## gaseous Zr(NMe2)4, name: tetrakis(dimethylamido)zirconium (TDMAZ)
ωB97X-D3(BJ) results
zero-point energy: 8.886 eV